{"formula": "monoclinic HfO2", "sg": "P21/c", "case": "complex formed by a barium atom occupying a hafnium lattice site and a zirconium atom occupying a hafnium lattice site, charge -1, spin 1/2, about C1 symmetry, nucleus: Hf with 7 O at 1.98 to 2.31 Å, 2.29 Å from the atom with the most spin", "xc": "HSE06", "remark": "this charge is never the stable one; the isotropic part lacks core polarization", "principal ¹⁷⁷Hf hyperfine value (smallest in size) [MHz]": -18.9, "principal ¹⁷⁷Hf hyperfine value (middle in size) [MHz]": -19.8, "principal ¹⁷⁷Hf hyperfine value (largest in size) [MHz]": -21.3}